Simulation summary

Within r²SCAN, HfTa3N4 (Pm-3m, #221) is found to have a formation energy of -1.2 eV/atom.
Lu2AsTe (R-3m, #166) was studied in r²SCAN, where its formation energy equals -1.6 eV/atom.
Bi2O2(SO3) (Aem2) was studied in r²SCAN, where its formation energy equals -1.3 eV/atom.
SrAgTeF (P4/nmm, #129) was studied in r2SCAN+rVV10, where its formation energy equals -2.2 eV/atom.
PdAsS (P213) was studied in r²SCAN, where its formation energy equals -0.4 eV/atom.
pyrite-type CdO2 was studied in PBE0, where its formation energy equals -0.5 eV/atom.
Within r²SCAN, MnFe7 (Pmmm, #47) is found to have a formation energy of 0.1 eV/atom.
In2S5 (C2/c, #15) was studied in HSE06+D3, where its formation energy equals -0.4 eV/atom.
Ca2AgSi3 (Fmmm) was studied in r²SCAN, where its formation energy equals -0.5 eV/atom.
Within optB86b-vdW, CdCN2 (R-3m, #166) is found to have a formation energy of 0.0 eV/atom.
SiTeS (P2_1/c, #14) was studied in r2SCAN+D4, where its formation energy equals -0.4 eV/atom.
Within r²SCAN, Mg7SiN6 (Ibam, #72) is found to have a formation energy of -1.0 eV/atom.